Computed values

Task: estimate the PET-OMAD-S (machine-learned potential) result for CsKPdBr4 (Pmmm).
Answer: energy of formation -1.29 eV per atom

Task: estimate the PBE result for a free-standing 2D crystal of Ge2TeSe.
Answer: energy of formation -0.12 eV per atom

Task: estimate the MACE-MPA-0 (machine-learned potential) result for Cs2CuNbSe4 (Fddd).
Answer: energy of formation -1.02 eV per atom

Q: What does PBEsol give for CdHgMgZnSe4 (Aem2) (remark: doubtful: it includes the strain energy of another functional's geometry)?
A: The energy of formation is -0.64 eV per atom.